Calculations on an Pt atom dissolved interstitially in amorphous Al$_2$O$_3$ (net charge +2, mean of per-cell minimum-energy sites) with r2SCAN (remark: this method missed its lab check; a learned potential made the glass) yield a distance from Pt to its nearest neighbor of 2.02 Å.